[PBE0] TaGaCd2P4 in Pmm2: calculated smallest direct gap = 1.716 eV
[GGA-PBE] Al2LuLaO6 in R3, biaxial ε∥ = -0.5%, (0001) plane (remark: doubtful): hole mass (harmonic mean over directions) = 1.624 m_e
[r²SCAN] Zn2HgS3 in P3m1, biaxial ε∥ = -1%, (0001) plane: lattice constant a = 3.869 Å, lattice constant c = 19.72 Å, density = 5.553 g/cm³, mean distance to the nearest neighbour = 2.370 Å, shortest distance from S to its first shell of neighbours = 2.313 Å, longest distance from S to its first shell of neighbours = 2.528 Å
[GGA-PBEsol] LiCs2AsBr6 in P4/mmm: formation energy = -1.34 eV per atom